{"compound": "WGeSi", "space_group": "Amm2", "system": "[010] axis strained uniaxially by +2%", "method": "AM05", "strain energy per atom [meV per atom]": 7.207, "σ_uniaxial (tensile > 0) [GPa]": 8.165}
{"compound": "Bi4Sb2Te9", "space_group": "C2/m", "system": "[010] axis strained uniaxially by -1.5%", "method": "PBE+D3(BJ)", "strain energy per atom [meV per atom]": 1.162, "σ_uniaxial (tensile > 0) [GPa]": -0.756}
{"compound": "Sc8AlInN10", "space_group": "P2/m", "system": "+3% biaxial strain in the (001) plane", "method": "LDA", "remark": "doubtful", "strain energy per atom [meV per atom]": 28.97}
{"compound": "Ge2Si", "space_group": "I-4m2", "system": "+2% biaxial strain in the (110) plane", "method": "PBEsol", "strain energy per atom [meV per atom]": 7.413, "average in-plane stress (σ_xx + σ_yy)/2 (tensile > 0) [GPa]": 2.655}
{"compound": "Ni5Ga3", "space_group": "Cmmm", "system": "+3% uniaxial strain along [100]", "method": "PET-OMat-S (machine-learned potential)", "strain energy per atom [meV per atom]": 3.101, "σ_uniaxial (tensile > 0) [GPa]": 2.938}
{"compound": "Ge2SiN4", "space_group": "Cc", "system": "uniaxial ε_[010] = -3%, ε_⊥ = 0", "method": "PBEsol", "strain energy per atom [meV per atom]": 12.48, "σ_uniaxial (tensile > 0) [GPa]": -12.56}
{"compound": "Ni5Pt2Fe", "space_group": "P4/mmm", "system": "(001) biaxial strain, ε = +1.5%", "method": "PET-OMat-S (machine-learned potential)", "strain energy per atom [meV per atom]": 3.866, "average in-plane stress (σ_xx + σ_yy)/2 (tensile > 0) [GPa]": 3.293}
{"compound": "SnS2", "space_group": "Fd-3m", "system": "+1% biaxial strain in the (001) plane", "method": "CHGNet 0.3.0 (machine-learned potential)", "strain energy per atom [meV per atom]": 0.415, "average in-plane stress (σ_xx + σ_yy)/2 (tensile > 0) [GPa]": 0.241}
{"compound": "ordered Ge1.5Si1.5N4", "space_group": "Pm", "system": "(100) biaxial strain, ε = -1%", "method": "SevenNet-l3i5 (machine-learned potential)", "strain energy per atom [meV per atom]": 2.620, "average in-plane stress (σ_xx + σ_yy)/2 (tensile > 0) [GPa]": -3.636}
{"compound": "Al5PAs3Sb", "space_group": "Imm2", "system": "+2.4% biaxial strain in the (001) plane", "method": "GFN1-xTB (tight binding)", "strain energy per atom [meV per atom]": 5.774, "average in-plane stress (σ_xx + σ_yy)/2 (tensile > 0) [GPa]": 1.661}
{"compound": "Sc3In2N5", "space_group": "R-3m", "system": "-3.6% uniaxial strain along [0001]", "method": "PET-OMat-S+D3(BJ) (machine-learned potential)", "strain energy per atom [meV per atom]": 14.79, "σ_uniaxial (tensile > 0) [GPa]": -11.27}
{"compound": "wurtzite ZnTe", "space_group": "P63mc", "system": "[0001] axis strained uniaxially by -3%", "method": "bond-order (force field)", "strain energy per atom [meV per atom]": 5.930, "σ_uniaxial (tensile > 0) [GPa]": -2.291}